DFT results

At the r2SCAN-D4/SMD//B3LYP-D4 level, the aqueous cleavage of the Ga-O bond of Ga(OH)2(H2O)-OSn(OH)3 (a cluster model of an oxide of In, Ga, Zn or Sn, such as IGZO or ITO) by HF with H3O⁺ (pathway with the new ligand coordinating to the metal first, 3 additional explicit waters, preformed etchant complex at 1 mol/L) (remark: this method missed its lab check; includes the metal's uptake of water; the metal may hold too few waters; forms with a further bridge, which can be much lower, were left out) shows a Gibbs energy of the reactant complex relative to the separated reactants (25 °C) of -61.2 kJ/mol, a Gibbs energy of the first transition state relative to the separated reactants (Ga-F forms and H transfer, 25 °C) of -49.7 kJ/mol, a Gibbs energy of the intermediate relative to the separated reactants (with the bond whole and a new group other than water on the metal, 25 °C) of -93.2 kJ/mol, a Gibbs energy of the second transition state relative to the separated reactants (Ga-O breaks, 25 °C) of -64.0 kJ/mol and a Gibbs energy of the product complex relative to the separated reactants (25 °C) of -77.9 kJ/mol.

According to r2SCAN+rVV10, O-deficient orthorhombic Pca2_1 HfO2 with uncompensated vacancies on 3.12% of the O sites (Hf32O62 supercell, cell shape and volume relaxed to zero stress) has a mean Born effective charge of Hf of 5.13 e and a mean Born effective charge of O of -2.65 e.

At the LAK on r2SCAN geometries level, an O atom (bonded to 3 In; 2.98 Å from the defect) at an O vacancy holding one H (charge +1; as H on metal; the missing O was bonded to 1 In, 1 Ga and 1 Zn; nearest metals Ga at 1.7 Å, Zn at 2.1 Å, In at 2.1 Å, In at 3.6 Å and In at 3.8 Å) in amorphous In-Ga-Zn-O (In:Ga:Zn = 2:1:1) (remark: such values missed their lab check; a learned potential made the glass) shows a quadrupole coupling C_Q of ¹⁷O of 4.78 MHz.

According to rev-vdW-DF2//r2SCAN+rVV10, the reaction [C5H4N]* + HfCp(NMe2)3 → NMe2* + [C5H4N]Hf(C5H5)(NMe2)2* (HfCp(NMe2)3 = (cyclopentadienyl)tris(dimethylamido)hafnium) at a full inhibitor layer of pyridine (bound by pyridine → C5H4N* + ½ H2; 4.7 per nm²) on bare W(110) slab (A = 1.48 nm² per cell) (remark: not checked against measurements; from a constrained structure, not a true saddle) has a transition-state energy (relative to the separated reactants) of 5.67 eV and an activation barrier (from the adsorbed state) of 6.27 eV.

At the HISS level, an O vacancy near the interface of monoclinic-phase HfO2(001) on an amorphous SiO2 layer (5.9 Å into the monoclinic HfO2 from interface 1, total charge +1, reaction: H in the O vacancy → the vacancy + H on a nearby anion) (remark: one path at one site in one model; not checked against measurements) shows a forward barrier of 3.09 eV, a reverse barrier of 0.08 eV and a reaction energy (final less initial state) of 3.00 eV.

According to r2SCAN+rVV10, the reaction N-H* + PH2(tBu) → N-PH(tBu)* + H2 (PH2(tBu) = (tert-butyl)phosphine) on amorphous Si3N4 with 4.3 NH2 and 4.3 NH per nm² (1.16 nm² cell) (remark: one patch of a glass that a learned potential made; the slab has a lower form) has a H-H distance at the transition state (a bond that the reaction forms) of 1.60 Å, a P-N distance at the transition state (a bond that the reaction forms) of 1.83 Å, a N-H distance at the transition state (a bond that the reaction breaks) of 1.05 Å, a P-H distance at the transition state (a bond that the reaction breaks) of 2.15 Å and a lower bound on the transition state's imaginary frequency of 287 cm-1.

According to HSE06-D3(BJ)//r2SCAN+rVV10, the etch step (*O)SiF3 + HF(g) + HF(g) → *OH + HF(g) + SiF4(g) (HF breaking the last Si-O back bond, with a second HF as the proton's relay; once the site has reacted with 1 HF) on (0001) face of alpha-quartz SiO2 bearing 9.7 fluorine atoms per square nanometer (simulation cell of 1.44 nm²) (remark: one edge is a state of the slab's back) has a computed gap of the thin slab with its surface states (before the step) of 7.74 eV, a highest occupied level of the slab (before the step, relative to vacuum) of -10.19 eV, a lowest unoccupied level of the slab (before the step, relative to vacuum) of -2.46 eV, a computed gap of the thin slab with its surface states (after the step, with any gaseous product gone) of 7.66 eV, a highest occupied level of the slab (after the step, with any gaseous product gone, relative to vacuum) of -9.95 eV and a lowest unoccupied level of the slab (after the step, with any gaseous product gone, relative to vacuum) of -2.30 eV.

At the ωB97M-V//r2SCAN+rVV10 level, the reaction OH* + HCOOH → O2CH* + H2O on amorphous HfO2 surface bearing 6.7 OH groups per nm² (A = 1.19 nm² per cell) (remark: not checked against measurements; one patch of a glass that a learned potential made) shows a reaction energy (from the separated reactants to the adsorbed products) of -1.61 eV, a reaction energy (from the separated reactants to the separated products) of -0.43 eV and a desorption energy of the gaseous product of 1.17 eV.